First-principles data

According to rVV10, HfZrS3Se (space group Pm) (remark: doubtful) has a mean electron mass of 0.63 m_e.
At the DFT (r2SCAN) level, Hg4Se3Te (space group R3m) (-1.2% biaxial strain in the (11-20) plane) shows a lowest optical phonon at the zone centre (negative if imaginary) of 14.75 cm⁻¹.
According to DFT (LDA), ordered Hf0.75Zr0.25C (space group Pmmm) has a volume of 12.1 Å³/atom.
According to DFT (r2SCAN), Ba2Nb2O7 (space group C2/m) (at 16 GPa) has a volume of 13.7 Å³/atom.
At the PET-OMat-S (machine-learned potential) level, Zn6SSe5 (space group P3m1) shows a lowest optical phonon at the zone centre (negative if imaginary) of 32.79 cm⁻¹, a mean lattice thermal conductivity at 300 K of 10.61 W/(m K), a lattice thermal conductivity across the c axis at 300 K of 10.90 W/(m K), a lattice thermal conductivity along the c axis at 300 K of 10.03 W/(m K) and a mean lattice thermal conductivity at 300 K with a single isotope of each element of 10.99 W/(m K).
According to PET-OMat-S (machine-learned potential), CaPt2Sn (space group P4/mmm) (remark: without LO-TO splitting) has a top optical phonon of 232 cm-1.
At the r2SCAN+D3(BJ) level, Ba3Lu4O9 (space group R32) (remark: without LO-TO splitting) shows a top optical phonon of 699 cm-1.
At the hybrid DFT (HSE06) level, TaPdSi (space group P-62m) shows a calculated band gap of 0.00 eV.
According to DFT (PBEsol), Sc2Mn2Ni3Ru (space group Fmmm) (remark: without LO-TO splitting) has a top optical phonon of 298 cm-1.
At the DFT (r2SCAN) level, PbSiCSn (space group R3m) shows a lowest optical phonon at the zone centre (negative if imaginary) of 20.40 cm⁻¹.
At the PET-OMat-S (machine-learned potential) level, PdAuPtSn2 (space group P3m1) (remark: without LO-TO splitting) shows a top optical phonon of 180 cm-1.
According to DFT (PBEsol), BiSb5WO12 (space group P1) has a bulk modulus of 39 GPa.